| formula | symmetry | case | functional | tensile surface stress averaged over directions [N/m] |
|---|---|---|---|---|
| Cu2MnGaS4(001) slab | I-42m, No. 121 | terminated by half a plane of Cu, with 2 S beneath | DFT (r2SCAN) | -0.3 |